Calculated properties

F6 Ge1 O18 S6 Se2 Te2 [P$\bar{1}$] / G0W0@r2SCAN, before the exciton / calculated band gap by G0W0, before the exciton: 3.77 eV
ZnThF$_{6}$ (zinc thorium fluoride) [R$\bar{3}$m] / G0W0@r2SCAN, before the exciton / calculated band gap by G0W0, before the exciton: 9.57 eV
CsGaS2-mC16 [C2/c] / G0W0@r2SCAN, before the exciton / calculated band gap by G0W0, before the exciton: 5.21 eV
beta-GaN / G0W0@r2SCAN, before the exciton / calculated band gap by G0W0, before the exciton: 3.32 eV
KAuS (potassium gold sulfide) [Pnma] / G0W0@r2SCAN, before the exciton / calculated band gap by G0W0, before the exciton: 3.71 eV
ilmenite-type ZnSnO$_{3}$ [R$\bar{3}$] / G0W0@r2SCAN, before the exciton / calculated band gap by G0W0, before the exciton: 3.74 eV
KAcS$_{2}$ (potassium actinium sulfide) [R$\bar{3}$m] / G0W0@r2SCAN, before the exciton / calculated band gap by G0W0, before the exciton: 4.51 eV
Ga2 N2 O1 Zn1 [P3m1] / G0W0@r2SCAN, before the exciton / calculated band gap by G0W0, before the exciton: 2.23 eV